Calculated properties

Within rev-vdW-DF2, LiMg2SbP (P3m1, #156) is found to have a calculated band-gap energy of 0.00 eV.
Within r2SCAN+rVV10, RbErMgCl6 (P312, #149) (remark: 4f moments left out) is found to have a net magnetization of 0.00 Bohr magnetons per atom.
Within the Bethe-Salpeter equation (on r2SCAN's bands), Li2MgTaNb3O8 (R-3m, #166) (gap: G0W0) is found to have a BSE binding energy of the lowest singlet exciton of 0.224 eV, an E(first bright exciton) − E(S1) of 4.0 meV, a splitting between the lowest singlet and the first non-dark singlet of 4 meV, a total oscillator strength of the lowest bright exciton of 1.85 per nm³ and an oscillator strength of the first bright exciton along its strongest polarization direction of 2.8 per nm³.
Within r2SCAN meta-GGA, Si2(CN2)N2 (Aea2) is found to have a D_calc of 2.23 g/cm^3, a formation energy with respect to competing phases of 85 meV per atom and an E_coh of 5.93 eV atom⁻¹.